DFT results

r2SCAN on PBEsol geometries predicts that randomly distributed substitutional P on Si sites in CoSi2 (space group Fm-3m, cubic) (4% of Si sites, equivalent to 2.9 per 100 total lattice sites) has a N(E_F) of 0.28 states/(eV atom).
LDA on PBEsol geometries gives a-LiAl (amorphized by a melt-quench cycle) (remark: a learned potential made the glass) an electronic density of states at the Fermi energy of 0.29 states/(eV atom) and an energy above the Fd-3m crystal of 0.115 eV/atom.
PBEsol gives a-W80O20 (amorphized by a melt-quench cycle) (remark: a learned potential made the glass) an electronic density of states at the Fermi energy of 0.60 states/(eV atom).
r2SCAN on PBEsol geometries predicts that randomly placed N vacancies in Mo2N (space group I41/amd) (6.2 per 100 lattice sites, or 19% of the N sites) (remark: the perfect host distorts too; even the perfect host changes shape in PBEsol, so it may not keep this structure) has a N(E_F) of 0.52 states/(eV atom).
r2SCAN gives a free-standing wire, 1.69 nm across and running along [110], of Ir (space group Fm-3m, cubic) (43 atoms per period) a N(E_F) of 1.20 states/(eV atom).
PBEsol predicts that carbon atoms inserted at random interstitial positions in Al2Cu (space group I4/mcm, tetragonal) (2.9 defects per 100 lattice sites) has a N(E_F) of 0.32 states/(eV atom).
RPBE on rescaled r2SCAN geometries gives a free-standing wire, 0.48 nm across and running along [110], of Cu (space group Fm-3m, cubic) (4 atoms per period) a N(E_F) of 0.292 states/(eV atom).
PBEsol + non-self-consistent spin-orbit coupling on rescaled r2SCAN geometries gives a free-standing (111) nanofilm (thickness 1.19 nm) of Au (space group Fm-3m, cubic) (5-layer slab) a N(E_F) of 0.324 states/(eV atom).
r2SCAN on PBEsol geometries gives randomly distributed substitutional Ge on Si sites in NiSi2 (space group Fm-3m, cubic) (4% of Si sites, equivalent to 2.9 per 100 total lattice sites) a N(E_F) of 0.27 states/(eV atom).
LDA on PBEsol geometries predicts that a-Rh20Si80 (amorphized by a melt-quench cycle) (remark: a learned potential made the glass) has an electronic density of states at the Fermi energy of 0.29 states/(eV atom).
LDA on PBEsol geometries predicts that randomly distributed substitutional Ge on Si sites in CoSi (space group P213, cubic) (24% of Si sites, equivalent to 12.0 per 100 total lattice sites) has a N(E_F) of 0.19 states/(eV atom).
PBEsol + non-self-consistent spin-orbit coupling on rescaled r2SCAN geometries predicts that a free-standing (100) nanofilm (thickness 1.15 nm) of ZrN (space group Fm-3m, cubic) (5-layer slab) has a N(E_F) of 0.328 states/(eV atom).
RPBE on rescaled PBEsol geometries predicts that a free-standing wire, 0.44 nm across and running along [100], of Pt (space group Fm-3m, cubic) (4 atoms per period) has a N(E_F) of 1.99 states/(eV atom).
r2SCAN gives a free-standing (110) nanofilm (thickness 1.05 nm) of AlRh (space group Pm-3m, cubic) (5-atomic-layer slab, ordered F adsorption on the top side at a coverage of 8 × 10¹⁴ atoms/cm²) a density of states at the Fermi energy per conductor atom of 0.325 states/(eV atom).
LDA on PBEsol geometries gives amorphous Ti20Si80 (melt-quenched) (remark: a learned potential made the glass) an electronic density of states at the Fermi energy of 0.44 states/(eV atom).
RPBE on rescaled r2SCAN geometries gives a free-standing 0.23 nm thick (111) film of Al (space group Fm-3m) (1 atomic layer) a N(E_F) of 0.632 states/(eV atom).
r2SCAN on PBEsol geometries gives oxygen atoms inserted at random interstitial positions in TiSi2 (space group Cmcm, orthorhombic) (3.0 defects per 100 lattice sites) a N(E_F) of 0.28 states/(eV atom).
LDA on PBEsol geometries gives a-Mo80O20 (amorphized by a melt-quench cycle) (remark: a learned potential made the glass) an electronic density of states at the Fermi energy of 0.69 states/(eV atom).
PBEsol predicts that carbon atoms inserted at random interstitial positions in WSi2 (space group I4/mmm, tetragonal) (5.8 defects per 100 lattice sites) (remark: the interstitials may not be on their most stable site) has a N(E_F) of 0.15 states/(eV atom).
PBEsol + non-self-consistent spin-orbit coupling on rescaled r2SCAN geometries predicts that a free-standing (11-20) nanofilm (thickness 0.44 nm) of WC (space group P-6m2, hexagonal) (3-layer slab) (remark: functionals differ widely on its moments) has a N(E_F) of 0.707 states/(eV atom).
RPBE on rescaled r2SCAN geometries gives a free-standing wire, 1.19 nm across and running along [111], of W (space group Im-3m, cubic) (19 atoms per period) a N(E_F) of 0.890 states/(eV atom).
r2SCAN on PBEsol geometries predicts that oxygen atoms inserted at random interstitial positions in RhSi (space group Pnma, orthorhombic) (6.0 defects per 100 lattice sites) (remark: many defects may have changed form on relaxing) has a N(E_F) of 0.31 states/(eV atom).
LDA on PBEsol geometries gives a-Cu65C35 (amorphized by a melt-quench cycle) (remark: some light atoms bonded to each other; not fully relaxed; a learned potential made the glass) an electronic density of states at the Fermi energy of 0.21 states/(eV atom).
PBEsol predicts that randomly placed Si atoms on Ti sites in Ti (space group P63/mmc) (6.2 per 100 lattice sites) has a N(E_F) of 0.99 states/(eV atom).
r2SCAN on PBEsol geometries gives atomic site-swapping disorder in RuSi (space group Pm-3m, cubic) (long-range order parameter S = 0.51, with 1 fully ordered and 0 fully disordered) (remark: the lattice partly rebuilt itself on relaxing; a cell changed shape, which a film might not allow) a N(E_F) of 0.40 states/(eV atom) and a per-atom energy increase over the pristine crystal of 0.318 eV atom⁻¹.
PBEsol on rescaled r2SCAN geometries predicts that a free-standing (110) nanofilm (thickness 3.03 nm) of ScAl3 (space group Pm-3m, cubic) (21-layer slab, Al-terminated on both sides) has a N(E_F) of 0.392 states/(eV atom).
r2SCAN on PBEsol geometries predicts that atomic site-swapping disorder in Al3Ni2 (space group P-3m1, trigonal) (long-range order parameter S = 0.75, with 1 fully ordered and 0 fully disordered) has a N(E_F) of 0.32 states/(eV atom) and a per-atom energy increase over the pristine crystal of 0.163 eV atom⁻¹.
PBEsol predicts that atomic site-swapping disorder in MoSi2 (space group I4/mmm, tetragonal) (long-range order parameter S = 0.50, with 1 fully ordered and 0 fully disordered) (remark: run without spin, though such a defect may be magnetic; the lattice partly rebuilt itself on relaxing; a cell changed shape, which a film might not allow) has a N(E_F) of 0.38 states/(eV atom) and a per-atom energy increase over the pristine crystal of 0.438 eV atom⁻¹.
r2SCAN gives a free-standing (111) nanofilm (thickness 3.06 nm) of TiN (space group Fm-3m, cubic) (25-layer slab, Ti-terminated on both sides) (remark: magnetic here, unlike the bulk, perhaps spuriously) a N(E_F) of 0.419 states/(eV atom).
PBEsol + non-self-consistent spin-orbit coupling on rescaled r2SCAN geometries predicts that a free-standing 1.12 nm thick (110) film of Mo (space group Im-3m) (5 atomic layers) has a N(E_F) of 0.737 states/(eV atom).
PBEsol on rescaled r2SCAN geometries gives a free-standing wire, 0.49 nm across and running along [111], of Nb (space group Im-3m, cubic) (3 atoms per period) (remark: functionals differ widely on its moments) a N(E_F) of 2.00 states/(eV atom).
PBEsol predicts that a-Ru35Si65 (amorphized by a melt-quench cycle) (remark: a learned potential made the glass) has an electronic density of states at the Fermi energy of 0.26 states/(eV atom).